First-principles data

compound & symmetry & case & functional & remark & substitution energy [eV] \\
\hline
In2AlN2As & Imm2, No. 44 & substitutional Sn on the In site (Sn_In), 1 in 10 & DFT-r2SCAN & - & 1.14 \\
La3Ir7Pd2 & C2/m, No. 12 & substitutional Ag on the Ir site (Ag_Ir) (6-fold site), 1 in 21 & r2SCAN+D3(BJ)+SOC & doubtful: it includes the strain energy of another functional's geometry & 0.78 \\
Pb4Cd2SnTe7 & Cm, No. 8 & substitutional Ga on the Pb site (Ga_Pb) (site 2 of 4), 1 in 12 & MACE-MPA-0 (machine-learned potential) & - & 0.59 \\
Y2VIr3 & R-3m, No. 166 & substitutional W on the vanadium site (W_V), 1 in 4 & r2SCAN+SOC & - & 0.64 \\
kesterite Cu2ZnGeS4 & I-4 & Ir substituting for Zn, 1 in 4 & MACE-MPA-0+D3(BJ) (machine-learned potential) & - & 2.49 \\
TaMo3 & P4/nmm, No. 129 & substitutional W on the Ta site (W_Ta), 1 in 8 & DFT-PBEsol & - & 0.49 \\
Ca2AgAl7 & C222 & Sn substituting for Al (site 4 of 5), 1 in 21 & DFT-PBEsol & - & 0.02 \\
Ti4Ir7Si6 & Im-3m, No. 229 & substitutional Ta on the Ti site (Ta_Ti), 1 in 8 & optPBE-vdW & doubtful: it includes the strain energy of another functional's geometry & 1.33 \\
ScAg2GaS4 & I-4 & Hg substituting for Ga, 1 in 5 & DFT (LDA) & doubtful: it includes the strain energy of another functional's geometry & 2.41 \\
Nb2Pt9Au & P4/mmm, No. 123 & substitutional Ta on the Nb site (Ta_Nb), 1 in 8 & r2SCAN+SOC & doubtful: it includes the strain energy of another functional's geometry & -0.24 \\
Hf2TiSSe5 & P3m1, No. 156 & substitutional Br on the S site (Br_S), 1 in 4 & r2SCAN-L & doubtful: it includes the strain energy of another functional's geometry & 0.57 \\
YAuOSe & Cmme, No. 67 & substitutional H on the O site (H_O), 1 in 8 & SevenNet-l3i5 (machine-learned potential) & - & 4.07 \\